Crystal & Symmetry & Theory & Remark & ΔH$_{mix}$ relative to TiIrGe (P$\bar{6}$2m) and TiIrSi (P$\bar{6}$2m) [meV atom⁻¹] \\
\hline
Ti$_3$Ir$_3$SiGe$_2$ & P$\bar{6}$2m, no. 189 & MS-PBEl & doubtful: it includes the strain energy of another functional's geometry & -24.95 \\